Computed values

GW (G₀W₀@r2SCAN) gives Ruddlesden-Popper ZrBa2O4 a computed band gap of 4.83 eV.

WC predicts that InLiTe2 (P-3m1, No. 164) (at 6 GPa) (remark: doubtful: the gap is so narrow that the bands may be crossed or inverted) has a computed band gap of 0.04 eV. When InLiTe2 (tetragonal, I-42d) at ambient pressure is measured, the band gap is 1.5 eV (direct).

DFT (r2SCAN) gives Zn4Mg3Se7 (R3m, No. 160) a computed band gap of 2.10 eV.

evGW@r2SCAN gives NiO2F2 (P-1, No. 2) a computed band gap of 3.37 eV.